Computed values

When phosphorus in place of carbon close to where SiO$_{2}$ meets the polar surfaces of the 4H polytype of SiC (3.8 Å into the 4H-SiC from its (0001) silicon-face interface with SiO$_{2}$ (interface 1)) is calculated with TASK (remark: one site in one model; shallow levels aren't counted), the stable charge with the Fermi level at the VBM of 4H-SiC is 1 e and the stable charge with the Fermi level at the CBM of 4H-SiC is 0.00 e.